compound; symmetry; case; theory; result
HfGeSi2O8; C2; -; HSE06@PBE; "calculated widest gap near the Fermi level 4.188 eV; calculated gap between filled and empty levels 4.188 eV"
ScGaN2; P3m1; (11-20) surface, 6.8 Å film; PBEsol; electron affinity 2.54 eV
S2 Si1; P4_2/nmc; two-dimensional structure, 2-layer; HSE06@PBE; electron affinity 3.56 eV
BaPtSi; P213; (001) surface, 6.6 Å film; PBEsol; surface energy 1.09 J/m²